{"compound": "hexagonal La2O3(0001) dosed from the pristine state to 1.7 adsorbed HBr per nm²", "system": "surface area of 1.20 nm² per cell", "method": "r²SCAN+rVV10", "change in the vacuum level from the unmodified surface, with potentials aligned deep in the slab [eV]": 0.58}
{"compound": "Ge(100) slab with S surface coverage of 9.4 atoms per square nanometre, built from the bare p(2×2) surface with buckled dimers", "system": "surface area of 1.28 nm² per cell", "method": "rev-vdW-DF2//r²SCAN+rVV10", "remark": "a rebuilt layer, which a real surface needn't reach; r2SCAN+rVV10 missed its lab check on level shifts", "change in the vacuum level from the unmodified surface, with potentials aligned deep in the slab [eV]": 1.31}
{"compound": "(101) face of fluorinated anatase TiO2 (terminal F: 5.2 per nm², bridging F: 5.2 per nm²) after 2.6 O per nm² were each replaced by 2 F atoms", "system": "surface area of 1.16 nm² per cell", "method": "RPBE//r²SCAN+rVV10", "remark": "a rebuilt layer, which a real surface needn't reach", "change in the vacuum level from the unmodified surface, with potentials aligned deep in the slab [eV]": -0.06}